the Sr2HgAsSb(100) surface (Cmc21) (film thickness 9.2 Å) was studied in sX-LDA, where its electron affinity χ equals 3.31 eV. Br substituting for Se (site 2 of 2) in Cu2Al2Se3Te (C2) (1 in 12) was studied in DFT (PBEsol), where its substitution energy equals 1.57 eV.